Sr2O(CN2) in R-3m, interstitial Sr / r²SCAN with HSE06 band edges (remark: further charges may be stable) / (+1/+2) charge transition level above the VBM 2.85 eV / (+1/+2) charge transition level below the CBM 2.07 eV / (0/+1) charge transition level above the VBM 3.41 eV / (0/+1) charge transition level below the CBM 1.51 eV
chalcopyrite MgSiP$_{2}$, H in an interstitial position / r²SCAN with HSE06 band edges / (-1/+1) charge transition level above the VBM 1.55 eV / (-1/+1) charge transition level below the CBM 0.45 eV
La$_{3}$CuSiS$_{7}$ in #173, Cu-on-Si antisite defect / r²SCAN with HSE06 band edges (remark: further charges may be stable) / (-3/-2) charge transition level above the VBM 1.67 eV / (-3/-2) charge transition level below the CBM 1.00 eV
Al2TeSe2 in I41md, Te on Al's site / DD-RSH-CAM / (-1/0) charge transition level above the VBM 1.37 eV / (-1/0) charge transition level below the CBM 2.41 eV / (-3/-1) charge transition level above the VBM 2.29 eV / (-3/-1) charge transition level below the CBM 1.49 eV
CdIn$_{4}$P$_{4}$Se in #160, vanadium on the In site, site at 0 0 0.8, multiplicity 3, Wyckoff letter a / r²SCAN+rVV10 with HSE06 band edges / (0/+1) charge transition level above the VBM 0.08 eV / (0/+1) charge transition level below the CBM 1.17 eV
Ba3Sr3Sb2N2 in P63/mmc, O on N's site / r²SCAN+rVV10 with HSE06 band edges / (0/+1) charge transition level above the VBM 1.34 eV / (0/+1) charge transition level below the CBM 0.01 eV
BiB$_{3}$O$_{6}$ in #29, O interstitial / r²SCAN with HSE06 band edges / (0/+2) charge transition level above the VBM 1.52 eV / (0/+2) charge transition level below the CBM 3.85 eV / (-1/0) charge transition level above the VBM 3.32 eV / (-1/0) charge transition level below the CBM 2.05 eV / (-2/-1) charge transition level above the VBM 3.66 eV / (-2/-1) charge transition level below the CBM 1.71 eV
BaIn$_{2}$O$_{4}$ in #11, La on the Ba site / r²SCAN with HSE06 band edges / (0/+1) charge transition level above the VBM 3.67 eV / (0/+1) charge transition level below the CBM 0.03 eV